| formula | space group | case | theory | remark | result |
|---|---|---|---|---|---|
| IrPbNaH₆ | P3m1 | - | GGA-PBEsol | - | elastic constant C44 0.14 GPa |
| HfCdCu₂Se₂Te₂ | Fmm2 | - | rev-vdW-DF2 | doubtful: it includes the strain energy of another functional's geometry | energy of formation -0.4 eV per atom |
| HfAg₃NaS₄ | P-43m | +3.38% shear strain between [001] and [110] | r²SCAN | - | mean distance to the nearest neighbour 2.519 Å; shortest distance from S to its first shell of neighbours 2.414 Å; longest distance from S to its first shell of neighbours 2.887 Å |
| Pt3STe4Se | R3 | - | HSE06+D3(BJ) | - | computed band gap 0.0 eV |
| Cs2Na2HgSb2 | R-3m | - | GGA-PBEsol | doubtful | mean electronic relative permittivity 6.120; long-wavelength refractive index (mean over directions) 2.474 |
| CuCa₄ | Pm-3m | - | MS2 | - | density of states within about 0.2 eV of the Fermi level 0.905 states/eV per atom |
| CuPtLa₂ | Amm2 | - | r²SCAN | without LO-TO splitting | top optical phonon 129 cm⁻¹ |
| OsMn₅ | Cmmm | - | vdW-DF | doubtful: the run may have ended in a false, metastable or unconverged electronic or spin state | density of states within about 0.2 eV of the Fermi level 1.550 states/eV per atom; largest spin moment on one atom 0.003 μB |